pyroxene-type BiGaO₃, +2.4% uniaxial strain along [001] | DD-r2SCANH | calculated band gap: 3.84 eV
YCoAl₂ (No. 63), on the lattice of YPdAl2 | HSE06 | calculated band gap: 0.00 eV
Pb3SSeTe (I4mm) | HSE06 | calculated band gap: 0.97 eV
Ta2V2WCr (P4mm) | LDA (VWN) | calculated band gap: 0.00 eV
27R-SiC (No. 160), +1.6% biaxial strain in the (0001) plane, other dimensions held | TASK | calculated band gap: 2.66 eV; vs expt.: unstrained SiC (phase not stated): band gap = 2.86 eV (298 K, one of two polymorphs)
WAlSe2S2 (Cmmm) | HISS | calculated band gap: 0.00 eV
TiO₂(B), +1.5% uniaxial strain along [001], other dimensions held | HSE06 | calculated band gap: 4.32 eV; vs expt.: TiO2 (TiO2 (B), C2/m): band gap = 3.0 eV (n-type)
Ta₂BeCo₃ (No. 166) | MN12-SX | calculated band gap: 0.00 eV
SrCu2Te2 (I4/mmm), +1.2% uniaxial strain along [100] | PBEsol | calculated band gap: 0.26 eV
Mo2AlSb3 (P-4m2), on the lattice of Nb2AlSb3 | optB88-vdW | calculated band gap: 0.00 eV
Ca2Zn2AsS2Cl (Imm2) | r2SCANh | calculated band gap: 1.43 eV
Zr₂TaC₂N (No. 139) | r2SCAN | calculated band gap: 0.00 eV
Mg₂SiO₄ (No. 164), +1.2% uniaxial strain along [1-100] | HSE06 | calculated band gap: 6.63 eV; vs expt.: unstrained Mg2SiO4 (forsterite, Pnma): band gap = 8.7 eV (300 K, normal-incidence specular reflectance)
Co₃Si (No. 194), +2.4% uniaxial strain along [0001], other dimensions held | rVV10 | calculated band gap: 0.00 eV; vs expt.: unstrained Co3Si (phase not stated): band gap = 0 eV (metallic, no gap)
TiAu₄ (No. 87) | r2SCAN+SOC | calculated band gap: 0.00 eV
chalcopyrite BeSiN2 (I-42d) | SCAN | calculated band gap: 4.21 eV
Zn₄Hf₄BiSb₃ (No. 107) | HSE06 | calculated band gap: 0.00 eV
Pb₂SnMgSe₄ (No. 6) | WC | calculated band gap: 0.95 eV
Pd₅Al₇ (No. 107) | PBEsol | calculated band gap: 0.00 eV
RbGe (No. 189) | HSE06 | calculated band gap: 1.65 eV
HfPd2Si (P63/mmc) | PBEsol+DMFT | calculated band gap: 0.00 eV
In₃GaAl₂N₆ (No. 156) | optB88-vdW | calculated band gap: 0.52 eV
YTeBr (No. 129) | LDA | calculated band gap: 0.64 eV
KGaO₂ (No. 33) | HSE06 | calculated band gap: 4.87 eV